Simulation summary

At the r2SCAN0 level, alpha-V2O5 in Pmmn shows a theoretical widest gap near the Fermi level of 4.628 eV and a theoretical gap between filled and empty levels of 4.628 eV. In the lab, it shows a band gap of 2.1 eV.
At the r2SCAN+D3(BJ) level, a two-dimensional crystal of Zr2Se3Te in C2/m, no. 12 (2 monolayers) shows an electron affinity of 5.1 eV.
According to PBEsol, the (110) surface of CaMgYZn in P4mm (12.6 Å film) has a density of states within about 0.2 eV of the Fermi level of 0.992 states/eV per atom.
According to HSE06, RbKCl2 in Fm-3m, no. 225 has a theoretical widest gap near the Fermi level of 6.339 eV and a theoretical gap between filled and empty levels of 6.339 eV.
According to r2SCAN+rVV10, the neutral titanium vacancy (VTi) in MgTiPd in P4/nmm, no. 129 (supercell of 54 atoms) has a density of states within about 0.4 eV of the Fermi level of 0.602 states/eV per atom.
According to vdW-DF2, zinc replacing silver (ZnAg) (site 1 of 2) in Ag3PSe4 in I-42m, no. 121 (on 1 of 12 sublattice sites) has a theoretical gap between filled and empty levels of 0.000 eV.
According to PBEsol, the (010) surface of La2PtAs in Cmcm (11.8 Å film) has a surface energy of 0.6 J/m2.
At the HISS+SOC level, the (100) face of InGa3Al2As6 in C2, no. 5 (12.1 Å thick) shows a theoretical band gap of 1.8 eV.